VMo (Cmmm) by DFT-HSE06 -> calculated band gap 0.00 eV
MnSn2 (I4/mcm) by DFT-HSE06 -> density of states within about 0.4 eV of the Fermi level 0.438 states/eV per atom, spin polarisation near the Fermi level -17.92 %, largest spin moment on one atom 4.251 μB; vs experimental value: ordered moment 2.3 μB (tetragonal, for Mn, neutron diffraction)
SrMg₂Sb₂O₈ (R-3), on the lattice of SrMg2P2O8 by AM05 -> calculated band gap 2.32 eV
Y₂ScRh₃Ni₆ (C2/m) by DFT-r2SCAN -> magnetic moment 0.29 μB per atom